Calculated properties

Nb8Co in I4/mmm, (100) surface, 14.4 Å film
functional: HSE06
density of states within about 0.2 eV of the Fermi level: 0.754 states/eV per atom
spin polarisation near the Fermi level: 5.50 %
largest spin moment on one atom: 1.896 μB

Hf3VAl2C2 in P3m1, neutral Al vacancy (next to 6 Al and 6 Hf), 32-atom cell
functional: MS0
remark: doubtful
net spin moment of the cell: 2.959 μB

HKNaP (11-20) surface in P3m1, 12.4 Å film
functional: r2SCAN+D3(BJ)-ATM
electron affinity: 1.5 eV

Cs₂O₃Sn₂ in R-3m
functional: PBEsol
elastic constant C13: 3.73 GPa
elastic constant C33: 32.92 GPa
elastic constant C44: 10.13 GPa
Poisson's ratio (Hill average): 0.204